Simulation summary

We ran r2SCAN molecular dynamics on one impact of a neutral 25 eV Ne atom on rearranged form of amorphous Si3N4 with NH2 and NH (incident along the normal, on a line that passes 1.12 Å from N 4.2 Å below the top and 0.41 Å from Si 5.2 Å below the top, slab at 0 K) (remark: one trajectory, not a mean; a learned potential made the glass) and found that its greatest recoil energy of any of the slab's H atoms is 0.35 eV.
When a Ga atom (neighbours O at 1.83, 1.88 and 1.90 Å; H at 1.56 Å; nearest metal Ga at 3.00 Å; 1.56 Å from the defect) at interstitial H (charge -1; as H on metal; nearest metals Ga at 1.6 Å, Ga at 2.7 Å, Zn at 3.0 Å, Zn at 3.0 Å and Ga at 3.1 Å) in amorphous oxide of Ga and Zn in the atomic ratio 2:1 is calculated with r2SCAN ΔSCF (remark: not checked against measurements; a learned potential made the glass; usually not the lowest form at this charge; without the cell's charged background, about 0.2 eV higher per unit of positive charge), the core-level Ga 2p binding-energy shift (relative to its element's mean in the defect-free film) is -0.47 eV.
We ran dielectric-dependent range-separated hybrid r2SCAN on monolayer puckered SnSe (free-standing) containing F_Se (remark: such values missed their lab check) and found that its transition level above valence band (+1/-1) is 1.37 eV, its transition level below conduction band (+1/-1) is 0.82 eV and its transition level relative to the vacuum level (+1/-1) is -3.72 eV.
When In on the P site (In(P)) in In1 P1 (net spin 2 μB at charge 0 and 1 μB at charge -1) is calculated with HISS (remark: such values missed their lab check), the vertical emission energy if radiative (electron capture at charge 0) is 0.29 eV, the vertical photoionization energy (electron release from charge -1) is 0.84 eV, the vertical emission energy if radiative (hole capture at charge -1) is 0.89 eV and the vertical photoionization energy (hole release from charge 0) is 1.44 eV.
We ran r²SCAN on a Ge dangling bond (backed by two Si and one Ge) near the interface of SiO2 on relaxed Si0.5Ge0.5(001) (1.4 Å into the Si0.5Ge0.5 from interface 1, total charge 0, reaction: Ge• + H2 → Ge-H + H) (remark: one path at one site in one model; the same calculation in HSE06 missed its lab check) and found that its reaction energy from separated reactants to separated products is 1.58 eV.
We ran LAK on r2SCAN geometries on an O atom (bonded to 3 In and 1 Ga; 3.38 Å from the defect) at an O vacancy with one H 2.4 Å away (charge -1; as H on metal; the missing O was bonded to 1 In and 2 Ga; the metals nearest to the vacant site are Ga at 1.3 Å, In at 1.9 Å, Ga at 2.2 Å, Ga at 3.6 Å and In at 3.6 Å) in amorphous oxide of In and Ga in the atomic ratio 1:1 (remark: such values missed their lab check; a learned potential made the glass; metals trap two of the electrons, and in HSE06 such forms are almost never as stable as charge +1) and found that its quadrupole coupling C_Q of ¹⁷O is 1.16 MHz.
When decomposition of adsorbed SiH2OCH(CH3)2 to adsorbed CH3CH(CH3)O and adsorbed SiH2 on Si/Ti-terminated Ti5Si3(0001) is calculated with harmonic transition-state theory on rev-vdW-DF2 (remark: this method missed its lab check on barriers; the program warned about an electronic state; the barrier may be too low, as DFT didn't follow the whole path), the log10 of the forward rate constant in s⁻¹ (200 °C) is 8.4, the log10 of the forward rate constant in s⁻¹ (300 °C) is 9.2, the log10 of the forward rate constant in s⁻¹ (400 °C) is 9.9 and the log10 of the backward rate constant in s⁻¹ (300 °C, per site at unit coverages) is 0.9.
When the reaction 2 Ni(CH2CHCH2)Cp(g) + 7 Al(C2H5)3(g) → Ni2Al3(s) + 2 Al(CH2CHCH2)(C2H5)2(g) + 2 AlCp(g) + 17 C2H4(g) + 17/2 H2(g) is calculated with rev-vdW-DF2 (remark: this method missed its lab check, putting depositions too far uphill), the electronic reaction energy is 12.19 eV, the reaction free energy with each gas at 1 bar (200 °C) is -2.65 eV, the reaction free energy with each gas at 1 bar (300 °C) is -5.25 eV and the reaction free energy with each gas at 1 bar (400 °C) is -7.82 eV.
When a Na interstitial (Na(i)) in cubic ordered AlSb0.75As0.25 (space group P-43m, No. 215) (an ordered alloy) is calculated with HSE06 + a hydrogenic model with r2SCAN's band mass (remark: a lower state may be missing; spin-orbit coupling matters here, and is left out; this method missed its lab check), the transition level above valence band (+1/0) is 1.40 eV and the transition level below conduction band (+1/0) is 0.02 eV.
When the protolytic elimination of CH4 from Ga(CH3O)2(CH3) + CH3OH to form Ga(CH3O)3 in the gas phase is calculated with PBE0-D3(BJ)//ωB97X-D3(BJ) (remark: the same calculation in ωB97M-V missed its lab check on activation energies), the activation enthalpy at 298 K (from separated reactants, singlet path) is 58.9 kJ/mol.
When a Zn atom (bonded to 5 O; 3.90 Å from the defect) at an O vacancy (charge +2; the missing O was bonded to 3 Ga; nearest metals Ga at 2.6 Å, Ga at 2.7 Å, Ga at 2.8 Å, Ga at 3.0 Å and Ga at 3.4 Å) in amorphous oxide of Ga and Zn in the atomic ratio 5:1 is calculated with r²SCAN (remark: not checked against measurements; a learned potential made the glass; without the cell's charged background, about 0.2 eV higher per unit of positive charge; with the core hole its sign may differ), the initial-state Zn 1s binding-energy shift (relative to its element's mean in the defect-free film) is -0.10 eV and the initial-state Zn 1s binding-energy shift (relative to the same atom without the defect) is 0.03 eV.
When the short-circuited Pd/PbZr0.5Ti0.5O3/Pd heterostructure (tetragonal P4mm film, all layers (001)-oriented) (17 cation planes thick, ending in PbO, ordered alloy, fcc Pd strained to fit the film, single domain) is calculated with RPBE on r2SCAN+rVV10 geometries (remark: the same calculation in HSE06 missed its lab check; an interface reacted), the electron barrier (interface that the polarization points away from) is 1.61 eV, the electron barrier (interface that the polarization points toward) is 1.82 eV, the hole barrier (interface that the polarization points away from) is 0.87 eV and the hole barrier (interface that the polarization points toward) is 0.67 eV.